DFT results

a free-standing (001) film of 6 cation layers cut from tetragonal (P42/nmc) ZrO2, indexed on a 3.6 × 3.6 × 5.2 Å cell, with 1 NH3 taken up on each face per 26 Å² cell by r2SCAN+rVV10 (remark: not checked against measurements; the film left that phase as it relaxed, and what it became depends on the search; sensitive to the arrangement of H) → average nearest-neighbour bond length in cation plane 1 starting from the higher-vacuum-level face 2.135 Å, average nearest-neighbour bond length in cation plane 2 starting from the higher-vacuum-level face 2.142 Å, average nearest-neighbour bond length in cation plane 3 starting from the higher-vacuum-level face 2.146 Å, average nearest-neighbour bond length in cation plane 4 starting from the higher-vacuum-level face 2.147 Å, average nearest-neighbour bond length in cation plane 5 starting from the higher-vacuum-level face 2.140 Å, average nearest-neighbour bond length in cation plane 6 starting from the higher-vacuum-level face 2.131 Å
unsupported (111) nanosheet comprising 5 cationic layers of orthorhombic Pca21-HfO2, polar axis c, with 1 × (O replaced by N on the positive face and H⁺ added on the negative face) per 45 Å² cell by r2SCAN+rVV10 (remark: not checked against measurements) → average bond length in cation layer 1 from the positive polar surface 2.113 Å, average bond length in cation layer 2 from the positive polar surface 2.143 Å, average bond length in cation layer 3 from the positive polar surface 2.130 Å, average bond length in cation layer 4 from the positive polar surface 2.130 Å, average bond length in cation layer 5 from the positive polar surface 2.110 Å
unsupported 8-cation-layer Hf0.5Zr0.5O2 (101) slab cleaved from the monoclinic P21/c phase, Hf and Zr in alternate planes, bare by r2SCAN+rVV10 (remark: not checked against measurements) → average bond length in cation layer 1 from the surface (averaged over both surfaces) 2.028 Å, average bond length in cation layer 2 from the surface (averaged over both surfaces) 2.112 Å, average bond length in cation layer 3 from the surface (averaged over both surfaces) 2.131 Å, average bond length in cation layer 4 from the surface (averaged over both surfaces) 2.133 Å